DFT results

Compound, Space group, Method, Result
stillwellite-(Ce) (CeSiBO5), -, r2SCAN meta-GGA, shear modulus 73 GPa; Young's modulus 190 GPa
Ge2 K1 Lu1 O6, C2/c, HSE06 hybrid DFT, calculated least direct gap 5.37 eV; calculated band gap with spin-orbit coupling 5.36 eV
SrCaSiO4, Pnma, r2SCAN meta-GGA, magnetic moment 0.00 μB per atom
Pb2Pa2O7, Fd-3m, r2SCAN meta-GGA, density 8.79 g/cm³; energy above competing phases 79 meV/atom; cohesive energy 6.34 eV/atom